Computed values

Within r²SCAN, Al5O6(AsO4) (Pmn21) is found to have an atomic volume of 12 Å³ per atom.

tetragonal Ge2Mo was studied in r²SCAN, where its ΔHf equals -0.1 eV atom⁻¹.

The (1 1 0) face of orthorhombic Ac2IrN3 (Immm, orthorhombic) was studied in r2SCAN+rVV10, where its E_surf equals 1.4 J/m^2.

The (0001) face of trigonal B5Nb2PtRe (P-3m1, trigonal) was studied in r²SCAN, where its E_surf equals 1.7 J/m^2.

The (10-11) face of trigonal Ca11Ga2Mg21Na2O36 (P-3m1, trigonal) was studied in r²SCAN (remark: may be polar), where its E_surf equals 2.2 J/m^2.

orthorhombic MgMoO6Te (P21212, orthorhombic) was studied in G₀W₀@r2SCAN (with r2SCAN's spin-orbit coupling added), where its computed min. direct gap (G0W0, incl. SOC) equals 5.04 eV and its computed G0W0+SOC direct–fundamental gap difference equals 0.06 eV.

Within r²SCAN, the (02-21) surface of Co3Ge2 (R-3m) is found to have an E_surf of 1.5 J/m^2.

Within r2SCAN+rVV10, the (1 1 0) face of cubic LiNiSb (F-43m, cubic) (no spin) is found to have an E_surf of 1.1 J/m^2.

monoclinic KLaMgO6W (Pc, monoclinic) was studied in r²SCAN, where its computed bandgap energy equals 3.4 eV.

Within r²SCAN, Ta6Nb2C5As4 (P2/m) is found to have a crystal density of 11.49 g/cm^3, a formation energy with respect to competing phases of 105 meV/atom, a cohesive energy of 7.03 eV atom⁻¹ and a DOS at the Fermi level of 0.28 per eV per atom.

Within HSE06+D3, tetragonal AlCu2InTe4 (I-42m, tetragonal) is found to have a ΔHf of -0.4 eV atom⁻¹.

Within r²SCAN, rhombohedral Ca2GeSnTe4 (R-3m, rhombohedral) is found to have an atomic volume of 31 Å³ per atom.